Computed values

Mo2TaB2 [P4/mbm]
functional: r²SCAN
ε″ (interband, 3 eV): 19
ε″ (interband, 5 eV): 13